First-principles data

Sb incorporated on the Sn sublattice in ζ-Cu10Sn3 (space group No. 176) (1/6 substitution) was studied in optB86b-vdW, where its density of states within about 0.4 eV of the Fermi level equals 0.242 states/eV per atom.